Simulation summary

o-HfO2 (space group Pca2_1), N–Sc complex (NO–ScHf), charge +3, at a 3-fold site of O, C1 symmetry, atom: the defect's N, with 2 O, 1 Sc and 1 Hf as neighbours by r²SCAN => largest principal self-force constant with all other atoms frozen 43.2 eV/Å², on-site force constant along the intermediate principal axis (all other atoms fixed) 26.8 eV/Å², on-site IFC (softest axis, other atoms fixed) 9.15 eV/Å²
bixbyite In2O3 (space group Ia-3), Mg on In's site next to N on O's site, charge +2, C1 symmetry, atom: the defect's Mg, with 5 O and 1 N as neighbours by r²SCAN => largest principal self-force constant with all other atoms frozen 14.8 eV/Å², on-site force constant along the intermediate principal axis (all other atoms fixed) 10.1 eV/Å², on-site IFC (softest axis, other atoms fixed) 9.58 eV/Å²
hexagonal BN, C–Si complex (CB–SiB), at the measured lattice, charge +1, C1 symmetry, atom: the defect's C, with 3 N as neighbours by r²SCAN => largest principal self-force constant with all other atoms frozen 69.1 eV/Å², on-site force constant along the intermediate principal axis (all other atoms fixed) 61.9 eV/Å², on-site IFC (softest axis, other atoms fixed) 19.7 eV/Å²
Cu2O (space group Pn-3m), N–H complex (N_O–H_i), charge 0, Cs symmetry, atom: the defect's H, with 1 N and 2 Cu as neighbours by r²SCAN (remark: the structure may be metastable in r2SCAN) => largest principal self-force constant with all other atoms frozen 30.9 eV/Å², on-site force constant along the intermediate principal axis (all other atoms fixed) 2.82 eV/Å², on-site IFC (softest axis, other atoms fixed) 1.98 eV/Å², harmonic ZPE(H) − ZPE(D) 79 meV
zinc-blende Si0.5Ge0.5, Ga–O complex (Ga_Si–O_i), an ordered alloy, charge -1, Cs symmetry, atom: the defect's O, with 1 Si and 1 Ge as neighbours by r²SCAN => largest principal self-force constant with all other atoms frozen 46.9 eV/Å², on-site force constant along the intermediate principal axis (all other atoms fixed) 6.67 eV/Å², on-site IFC (softest axis, other atoms fixed) 1.21 eV/Å²
monoclinic ZrO2 (space group P21/c), N on O's site, charge +2, at a 3-fold site of O, C1 symmetry, atom: the defect's N, with 1 O and 2 Zr as neighbours by r²SCAN => largest principal self-force constant with all other atoms frozen 30.8 eV/Å², on-site force constant along the intermediate principal axis (all other atoms fixed) 16.4 eV/Å², on-site IFC (softest axis, other atoms fixed) 5.54 eV/Å²
CaF2 (space group Fm-3m), Na–H complex (Na_Ca–H_i), charge 0, C2v symmetry, atom: the defect's H, with 2 F, 1 Na and 1 Ca as neighbours by r²SCAN => largest principal self-force constant with all other atoms frozen 9.06 eV/Å², on-site force constant along the intermediate principal axis (all other atoms fixed) 8.45 eV/Å², on-site IFC (softest axis, other atoms fixed) 4.19 eV/Å², harmonic ZPE(H) − ZPE(D) 74 meV
theta-Al2O3 (space group C2/m), vacancy of Al next to interstitial H, charge 0, C1 symmetry, atom: the defect's H, with 1 O as neighbours by r²SCAN => largest principal self-force constant with all other atoms frozen 48.1 eV/Å², on-site force constant along the intermediate principal axis (all other atoms fixed) 3.04 eV/Å², on-site IFC (softest axis, other atoms fixed) 0.96 eV/Å², harmonic ZPE(H) − ZPE(D) 88 meV
wurtzite AlN (space group P63mc), Hf on Al's site next to O on N's site, charge 0, Cs symmetry, atom: the defect's O, with 3 Al and 1 Hf as neighbours by r²SCAN => largest principal self-force constant with all other atoms frozen 28.7 eV/Å², on-site force constant along the intermediate principal axis (all other atoms fixed) 20.0 eV/Å², on-site IFC (softest axis, other atoms fixed) 10.0 eV/Å²
hexagonal GaN, Be–S complex (BeGa–SN), charge 0, Cs symmetry, atom: the defect's Be, with 3 N and 1 S as neighbours by r²SCAN => largest principal self-force constant with all other atoms frozen 11.8 eV/Å², on-site force constant along the intermediate principal axis (all other atoms fixed) 11.2 eV/Å², on-site IFC (softest axis, other atoms fixed) 10.9 eV/Å²
zinc-blende GaAs (space group F-43m), Mg on Ga's site next to O on As's site, charge 0, Cs symmetry, atom: the defect's O, with 2 Ga and 1 Mg as neighbours by r²SCAN => largest principal self-force constant with all other atoms frozen 11.2 eV/Å², on-site force constant along the intermediate principal axis (all other atoms fixed) 11.1 eV/Å², on-site IFC (softest axis, other atoms fixed) 3.65 eV/Å²
Ge-I, substitutional Al (AlGe), at the measured lattice, charge -1, Td symmetry, atom: the defect's Al, with 4 Ge as neighbours by r²SCAN => largest principal self-force constant with all other atoms frozen 11.3 eV/Å², on-site force constant along the intermediate principal axis (all other atoms fixed) 11.3 eV/Å², on-site IFC (softest axis, other atoms fixed) 11.2 eV/Å²
CuAu-type In0.5Ga0.5As, C–C complex (CAs–CAs), In and Ga in alternate (001) planes (the real alloy is mostly random), charge +2, C1 symmetry, atom: the other of the defect's two C, with 1 C and 1 Ga as neighbours by r²SCAN => largest principal self-force constant with all other atoms frozen 85.2 eV/Å², on-site force constant along the intermediate principal axis (all other atoms fixed) 3.23 eV/Å², on-site IFC (softest axis, other atoms fixed) 2.43 eV/Å²
cubic Y2O3 (space group Ia-3), N on O's site next to N on O's site, charge +1, C2 symmetry, atom: the other of the defect's two N, with 1 N and 3 Y as neighbours by r²SCAN => largest principal self-force constant with all other atoms frozen 31.5 eV/Å², on-site force constant along the intermediate principal axis (all other atoms fixed) 8.80 eV/Å², on-site IFC (softest axis, other atoms fixed) 3.89 eV/Å²
2H-WSe2 (space group P63/mmc), P on Se's site next to Ta on W's site, 2H polytype, at the measured lattice, charge 0, Cs symmetry, atom: the defect's P, with 2 W and 1 Ta as neighbours by r²SCAN => largest principal self-force constant with all other atoms frozen 14.6 eV/Å², on-site force constant along the intermediate principal axis (all other atoms fixed) 13.6 eV/Å², on-site IFC (softest axis, other atoms fixed) 12.3 eV/Å²
zinc-blende ZnS (space group F-43m), interstitial H next to interstitial H, charge 0, D2d symmetry, atom: one of the defect's two H, with 1 H as neighbours by r²SCAN => largest principal self-force constant with all other atoms frozen 34.4 eV/Å², on-site force constant along the intermediate principal axis (all other atoms fixed) 1.83 eV/Å², on-site IFC (softest axis, other atoms fixed) 0.55 eV/Å², harmonic ZPE(H) − ZPE(D) 60 meV
hexagonal La2O3, Si–O complex (Si_La–O_i), charge -1, at a 4-fold site of O, C1 but nearly Cs symmetry, atom: the defect's O, with 1 Si, 3 La and 7 O as neighbours by r²SCAN (remark: the structure may be metastable in r2SCAN) => largest principal self-force constant with all other atoms frozen 34.5 eV/Å², on-site force constant along the intermediate principal axis (all other atoms fixed) 9.00 eV/Å², on-site IFC (softest axis, other atoms fixed) 7.38 eV/Å²
4H-SiC, B–B complex (BSi–BSi), 4H polytype, charge 0, C1 symmetry, atom: the defect's B with the longer distance to its nearest C, with 3 C as neighbours by r²SCAN => largest principal self-force constant with all other atoms frozen 23.0 eV/Å², on-site force constant along the intermediate principal axis (all other atoms fixed) 22.2 eV/Å², on-site IFC (softest axis, other atoms fixed) 13.3 eV/Å²
cubic InP (space group F-43m), O–P complex (OP–PIn), charge +1, C3v symmetry, atom: the defect's P, with 3 P as neighbours by r²SCAN (remark: further local modes may be missing) => largest principal self-force constant with all other atoms frozen 9.68 eV/Å², on-site force constant along the intermediate principal axis (all other atoms fixed) 9.64 eV/Å², on-site IFC (softest axis, other atoms fixed) 8.07 eV/Å²
ordered Hf0.5Zr0.5O2 (space group Pc), N–Y complex (NO–YZr), polar orthorhombic phase, Hf and Zr in alternate (001) planes, charge +2, at a 3-fold site of O, C1 symmetry, atom: the defect's N, with 2 O and 2 Hf as neighbours by r²SCAN (remark: the structure may be metastable in r2SCAN) => largest principal self-force constant with all other atoms frozen 33.7 eV/Å², on-site force constant along the intermediate principal axis (all other atoms fixed) 17.0 eV/Å², on-site IFC (softest axis, other atoms fixed) 15.3 eV/Å²
diamond (C), interstitial C (C_i), charge -1, D2 but nearly D2d symmetry, atom: the defect's C, with 3 C as neighbours by r²SCAN => largest principal self-force constant with all other atoms frozen 101.2 eV/Å², on-site force constant along the intermediate principal axis (all other atoms fixed) 73.8 eV/Å², on-site IFC (softest axis, other atoms fixed) 7.57 eV/Å²